Simulation summary

- CdPb2Se2Te in P-3m1: TASK reciprocal of the direction-averaged inverse hole effective mass 0.457 m0
- In3YLa2Se5S in P1: DFT (r2SCAN) reciprocal of the direction-averaged inverse hole effective mass 0.310 m0, energy of mixing ΔE_mix (reference states: La2YIn3S6 and La2YIn3Se6, both in space group C2/m) -1.153 meV atom⁻¹
- BiMg2Rb2As in Imma: SCAN+rVV10 (remark: doubtful) reciprocal of the direction-averaged inverse hole effective mass 0.558 m0
- CuAgC8N6 in Cm: r2SCAN+D3(BJ) (remark: doubtful: it relaxed to a cell whose proportions differ from the given one's by over 8%) reciprocal of the direction-averaged inverse hole effective mass 2.162 m0, energy of mixing ΔE_mix (reference states: AgC4N3 and CuC4N3, both in space group Ima2) -0.194 meV atom⁻¹